Computed values

- GaAl7N8 in Cm, Pb on Ga's site, an ordered alloy: HSE06 distance from the Pb atom to its nearest neighbour, N (charge +1) 2.09 Å, displacement of the Pb atom from the lattice site (charge +1) 0.01 Å, distance from the Pb atom to its nearest neighbour, N (charge 0) 2.19 Å, displacement of the Pb atom from the lattice site (charge 0) 0.04 Å, distance from the Pb atom to its nearest neighbour, N (charge -1) 2.25 Å, displacement of the Pb atom from the lattice site (charge -1) 0.13 Å